{"compound": "Y₄Bi₂ScInS₁₂", "space_group": "C2/c", "method": "HSE", "total magnetic moment per atom [Bohr magnetons per atom]": 0.00}
{"compound": "Hf2CAs2", "space_group": "P-3m1", "method": "r²SCAN", "formation energy [eV atom⁻¹]": -0.67}
{"compound": "Na₆CrO₄(O₂)₂", "space_group": "P2₁/c", "method": "r²SCAN", "modulus of rigidity [GPa]": 17, "Young's modulus (Y) [GPa]": 45}
{"compound": "(11-20)-oriented LiScTe₂ surface", "space_group": "P3m1", "method": "r²SCAN", "γ_surf [J/m²]": 0.48}